When an In atom (bonded to 6 O; 3.67 Å from the defect) at an O vacancy holding two H (charge 0; as two H on metals; the missing O was bonded to 4 In; nearest metals In at 2.1 Å, In at 2.2 Å, In at 2.4 Å, In at 2.6 Å and In at 3.8 Å) in amorphous indium gallium zinc oxide with an atomic ratio of In:Ga:Zn = 3:1:1 is calculated with r²SCAN (remark: not checked against measurements; a learned potential made the glass; the structure isn't a minimum in HSE06; with the core hole its sign may differ), the initial-state ΔBE(In 1s) vs. the In mean in the defect-free film is 0.01 eV and the ΔEB(In 1s, initial state) with respect to the same site in the defect-free cell is -0.13 eV. When an In atom (bonded to 5 O and 1 H; to 7 O without the defect; 2.25 Å from the defect) at interstitial H (charge -1; as H on metal; nearest metals In at 1.7 Å, In at 2.3 Å, Ga at 3.0 Å, In at 3.1 Å and Ga at 3.1 Å) in a-In-Ga-O (cation ratio In:Ga = 1:2) is calculated with r²SCAN (remark: not checked against measurements; a learned potential made the glass; usually not the lowest form at this charge; without the cell's charged background, about 0.2 eV higher per unit of positive charge; with the core hole its sign may differ), the initial-state ΔBE(In 1s) vs. the In mean in the defect-free film is 0.31 eV and the ΔEB(In 1s, initial state) with respect to the same site in the defect-free cell is 0.13 eV. We ran r²SCAN on an In atom (bonded to 5 O; 3.79 Å from the defect) at an O vacancy with one H 2.1 Å away (charge -1; as H on metal; the missing O was bonded to 3 In and 1 Zn; the metals nearest to the vacant site are In at 1.6 Å, In at 1.8 Å, Zn at 2.4 Å, In at 2.8 Å and In at 3.5 Å) in amorphous indium gallium zinc oxide with an atomic ratio of In:Ga:Zn = 10:1:1 (remark: not checked against measurements; a learned potential made the glass; it may ionize in a larger cell; metals trap two of the electrons, and in HSE06 such forms are almost never as stable as charge +1; without the cell's charged background, about 0.2 eV higher per unit of positive charge; with the core hole its sign may differ) and found that its initial-state ΔBE(In 1s) vs. the In mean in the defect-free film is -0.20 eV and its ΔEB(In 1s, initial state) with respect to the same site in the defect-free cell is 0.02 eV. When an In atom (bonded to 5 O; to 6 O without the defect; 2.43 Å from the defect) at an O vacancy holding two H (charge 0; as two H on metals; the missing O was bonded to 4 In; nearest metals In at 1.9 Å, In at 2.1 Å, In at 2.4 Å, In at 2.6 Å and In at 3.4 Å) in a-In-Zn-O (cation ratio In:Zn = 2:1) is calculated with r²SCAN (remark: not checked against measurements; a learned potential made the glass; with the core hole its sign may differ), the initial-state ΔBE(In 1s) vs. the In mean in the defect-free film is 0.24 eV and the ΔEB(In 1s, initial state) with respect to the same site in the defect-free cell is 0.29 eV. When an In atom (bonded to 5 O; 3.56 Å from the defect) at interstitial H (charge -1; as a hydroxyl; nearest metals Zn at 2.2 Å, In at 2.4 Å, Zn at 2.4 Å, Zn at 2.7 Å and Zn at 3.0 Å) in amorphous indium gallium zinc oxide with an atomic ratio of In:Ga:Zn = 1:1:2 is calculated with r²SCAN (remark: not checked against measurements; a learned potential made the glass; it may ionize in a larger cell; metals trap two of the electrons, and in HSE06 such forms are almost never as stable as charge +1; without the cell's charged background, about 0.2 eV higher per unit of positive charge; with the core hole its sign may differ), the initial-state ΔBE(In 1s) vs. the In mean in the defect-free film is 0.00 eV and the ΔEB(In 1s, initial state) with respect to the same site in the defect-free cell is 0.05 eV. We ran r²SCAN on an In atom (bonded to 6 O; 3.07 Å from the defect) at an O vacancy holding two H (charge 0; as two H on metals; the missing O was bonded to 1 In and 2 Ga; nearest metals Ga at 1.9 Å, Ga at 2.0 Å, In at 2.5 Å, In at 3.1 Å and In at 3.3 Å) in a-In-Ga-O (cation ratio In:Ga = 2:1) (remark: not checked against measurements; a learned potential made the glass; with the core hole its sign may differ) and found that its initial-state ΔBE(In 1s) vs. the In mean in the defect-free film is 0.17 eV and its ΔEB(In 1s, initial state) with respect to the same site in the defect-free cell is -0.10 eV. We ran r²SCAN on an In atom (with a share of the trapped electrons; neighbours O at 2.12, 2.14, 2.17, 2.23 and 2.24 Å; nearest metal In at 2.95 Å; 2.17 Å from the defect) at an O vacancy with one H 2.6 Å away (charge -1; as H on metal; the missing O was bonded to 3 In; the metals nearest to the vacant site are In at 1.6 Å, In at 2.2 Å, In at 2.5 Å, In at 2.8 Å and Ga at 3.0 Å) in amorphous In-Ga oxide (In:Ga = 3:1) (remark: not checked against measurements; a learned potential made the glass; it may ionize in a larger cell; metals trap two of the electrons, and in HSE06 such forms are almost never as stable as charge +1; without the cell's charged background, about 0.2 eV higher per unit of positive charge; with the core hole its sign may differ) and found that its initial-state ΔBE(In 1s) vs. the In mean in the defect-free film is -0.03 eV and its ΔEB(In 1s, initial state) with respect to the same site in the defect-free cell is 0.29 eV. When an In atom (bonded to 5 O; to 6 O without the defect; 2.36 Å from the defect) at an O vacancy (charge 0; the missing O was bonded to 2 In and 2 Zn; nearest metals In at 1.3 Å, Zn at 2.1 Å, In at 2.4 Å, Zn at 3.1 Å and Zn at 3.1 Å) in amorphous indium gallium zinc oxide with an atomic ratio of In:Ga:Zn = 2:1:3 is calculated with r²SCAN (remark: not checked against measurements; a learned potential made the glass; with the core hole its sign may differ), the initial-state ΔBE(In 1s) vs. the In mean in the defect-free film is 0.04 eV and the ΔEB(In 1s, initial state) with respect to the same site in the defect-free cell is 0.35 eV.